1. ZrSHBr, sheet: HLE17 (remark: doubtful) ionization potential 8.39 eV